Simulation summary

crystal & symmetry & system & functional & remark & vacuum work function [eV] \\
\hline
strontium calcium zinc silicide SrCa2Zn2Si2 & R-3m & (11-20) surface, 6.3 Å film & HSE06 & - & 3.49 \\
intermetallic Hf2IrCo2 & - & (100) slab, about 10 Å thick (on the ordered crystal's own axes) & r²SCAN & doubtful & 3.49 \\